RhCl(PF3)2 on the (211) surface of rhodium precovered with 11.2 boron atoms per nm², 1.78 nm² surface supercell | optB88-vdW//rev-vdW-DF2 (remark: the same calculation in rev-vdW-DF2 missed its lab check on clean surfaces; the surface itself rearranges; a bond is so stretched that an adsorbate may be little more than its pieces; it may split as it lands; an adsorbed state may be short-lived; the clean surface was searched harder than the layer) | E_ads − E_ads(clean surface), positive if weaker: 0.21 eV
NH2NH adsorbed at Ru(10-15) with 1.2 nm⁻² of pre-adsorbed chd, 1.69 nm² cell, chd: 1,3-cyclohexadiene | rev-vdW-DF2 (remark: this method missed its lab check on clean surfaces; the clean surface was searched harder than the layer; the clean surface's cell may differ in width) | E_ads − E_ads(clean surface), positive if weaker: 0.17 eV